CaCePd2As2 (P-3m1) by r²SCAN -> formation energy -1.20 eV/atom
Y2FeC2 (No. 12), ferromagnetic configuration by TM -> average DOS within approximately ±0.2 eV of the Fermi level 0.567 states/eV per atom, DOS spin polarization near EF 8.67 %, maximum spin magnetic moment on a single atom 0.780 μB
NbCo2Pb (No. 225) by MACE-MPA-0 (machine-learned potential) -> polycrystalline longitudinal elastic wave velocity vl 4.281 km/s, polycrystalline transverse sound velocity 1.635 km/s, ΘD (elastic) 221.7 K
Cu5AgSe (P4/mmm) by SevenNet-0 (machine-learned potential) -> bulk elastic modulus 97 GPa
Na3CaYSe4 (No. 215) by PET-OMat-S (machine-learned potential) -> formation energy -1.29 eV/atom
BeMg4Se5 (No. 82) by GLLB-SC -> harmonic mean of the directional hole effective masses 0.575 m_e
WMo2NbO8 (No. 10) by LDA -> average DOS within approximately ±0.4 eV of the Fermi level 0.432 states/eV per atom
Cs2GeBr3Cl2I (Cm) by HSE06 -> calculated Eg (direct) 1.503 eV, harmonic mean of the directional hole effective masses 0.855 m_e
LaIr2GeSi (No. 107) by PET-OMat-S (machine-learned potential) -> frequency of the lowest Γ-point optical mode (negative values denote imaginary frequencies) 106.5 cm-1
TaNbW2Si4C8 (No. 8) by PBEsol -> average DOS within approximately ±0.4 eV of the Fermi level 0.336 states/eV per atom
InGaAl2BSb5 (No. 8) by HSE06 -> formation energy -0.05 eV/atom
In3AlN2P2 (No. 8) by r²SCAN -> ρ_calc 5.121 g/cc, mean nearest-neighbour distance 2.191 Å, a-axis length 13.98 Å, cell parameter along the b axis 3.675 Å, c-axis length 6.534 Å, interaxial angle β in the conventional cell 117.0 deg
LaCoZn3 (No. 221), at 15 GPa by PBEsol+DMFT -> largest long-lived d-shell local moment in the paramagnetic state 0.219 μB, highest instantaneous on-site magnetic moment of the d electrons 1.279 μB, quasiparticle mass enhancement 1.227
Ba2CaSeO6 (No. 225) by r²SCAN -> VRH Poisson's ratio 0.247, polycrystalline longitudinal elastic wave velocity vl 6.183 km/s, polycrystalline transverse sound velocity 3.582 km/s, ΘD (elastic) 492.8 K
BaInAlO4 (No. 107) by WC -> formation energy -2.29 eV/atom
TaCo2Ni (No. 119), +4.5% shear, axes [100] and [001] by EAM (force field) -> energy relative to the unstrained structure 7.718 meV per atom, shear stress τ 4.520 GPa